First-principles data

Task: estimate the r2SCAN+rVV10 result for polar orthorhombic (Pca21) HfO2 with Sr on 3.12% of the cation sites and compensating vacancies on 1.56% of the O sites ((001) film at +2% biaxial strain, one quasi-random Hf31SrO63 cell).
Answer: average polar distortion amplitude per anion, measured from the fluorite positions 0.258 Å

Q: What does r2SCAN+rVV10 give for Hf0.5Zr0.5O2 (polar orthorhombic Pca2₁) doped with Sr on 3.12% of the cation sublattice and charge-balanced by vacancies on 1.56% of O sites ((111) film, in-plane biaxial strain -1%, a single quasi-random Zr16Hf15SrO63 configuration)?
A: The average polar distortion amplitude per anion, measured from the fluorite positions is 0.287 Å and the in-plane film stress, averaged over the two in-plane directions (tensile > 0) is -3.9 GPa.